{"compound": "(11-20)-oriented Hf3ZrC2N2 surface", "space_group": "R3m", "system": "film 8.1 angstroms in thickness", "method": "HLE17", "work function [eV]": 3.59}